With MN15-L, we obtain for trigonal Co1 Ga2 Rh3 (P-3m1) a net magnetic moment μ of 0.5 μ_B/atom.
Calculations on tetragonal Ga1 K1 S4 Si1 (I-4) with HSE06 yield a Debye temperature (elastic) of 280.5 K.